DFT results

1. the reactant complex of the gas-phase oxidative addition W(CO)5 + NH3 → WH(NH2)(CO)5, singlet: ωB97X-D3(BJ) relative entropy at 298 K and 1 bar (vs. separated reactants) -137.0 J/(mol K), overall charge on the first reactant's atoms by Hirshfeld (stockholder) partitioning -0.27 e